First-principles data

1. MoGeSi in P4/mmm, (110) surface, 9.2 Å film: TM work function φ 4.25 eV
2. Mo2AsS2(010) surface in P2_1/m, no. 11, 6.3-Å-thick slab: r2SCAN work function φ 4.87 eV
3. BaZnGe3 in I4mm, (100) surface, 7.1 Å film: EV93 work function φ 2.99 eV
4. Fe4Ir, slab cut parallel to the (110) plane, approximately 9 Å thick, {310} in cubic notation, with molybdenum replacing the outermost iron: PBEsol work function φ 3.93 eV
5. Fe8N, slab cut parallel to the (101) plane, ≈8 Å thick, Fe → Co substitution at the outermost Fe sites: HSE06 (remark: doubtful) work function φ 4.42 eV
6. La3Bi2Te in P-3m1, (11-20) surface, 4.6 Å film: PBEsol work function φ 3.10 eV
7. L10 NbIr(101) surface, 9.1-Å-thick slab: HISS (remark: doubtful: the cells may differ in a second way, such as a distortion that only some of them made, so their differences needn't come from the stated change) work function φ 4.66 eV
8. Sr3MgIn2, (110) film, about 9 Å thick: PBEsol work function φ 3.13 eV
9. MgAgCuIn(110) surface in F-43m, no. 216, 6.9-Å-thick slab: PBEsol (remark: doubtful: the cells may differ in a second way, such as a distortion that only some of them made, so their differences needn't come from the stated change) work function φ 4.31 eV
10. YAl, slab cut parallel to the (001) plane, film thickness ~11 Å: r2SCAN work function φ 3.40 eV
11. Ti2MnTe6, sheet: r2SCAN work function φ 4.67 eV
12. Nb2WMo, slab cut parallel to the (110) plane, ≈9 Å thick, Mo → Ta substitution at the outermost Mo sites: LDA work function φ 4.86 eV